DFT results

formula; symmetry; system; method; remark; ⁶⁹Ga quadrupolar coupling constant C_Q [MHz]; atomic spin population (Voronoi partitioning) [electrons]
wurtzite GaN; P63mc; Ca on Ga's site next to Fe on Ga's site, charge -1, spin 5/2, about Cs symmetry, nucleus: Ga with 4 N at 1.94 to 1.95 Å, 3.15 Å from the atom with the most spin, mean of 2 alike; r²SCAN on HSE06 geometries; -; -1.52; 0.009
beta-gallia; #12; complex of a substitutional beryllium impurity at the gallium site and a gallium monovacancy, charge -1, spin 1/2, on the Ga site with 4 O at a mean 1.84 Å and the Ga site with 6 O at a mean 2.00 Å, about C1 symmetry, nucleus: Ga with 4 O at 1.81 to 1.85 Å, 4.07 Å from the atom with the most spin; DD-PBE0 on HSE06 geometries; "this charge is never the stable one; the ground state is unsure"; -20.4; 0.001